Computed values

At the RPBE level, Si diffusion along the coherent interface of W(001) with TiN(001) (matched at 1:1 surface cells, rotated by 0°, TiN strained by 5.9% and 5.9%) (remark: the same calculation in r2SCAN missed its lab check; an idealized interface) shows a migration energy of the Si–vacancy pair on W sites along [010] of 2.50 eV and a migration energy of the Si–vacancy pair on W sites along [-100] of 2.50 eV.